[DFT (PBEsol)] Y4RuPt3 [P4/mmm], neutral Pt vacancy (site 1 of 2), 32-atom cell: D(E) averaged from about 0.4 eV below to about 0.4 eV above E_F = 0.484 states/eV per atom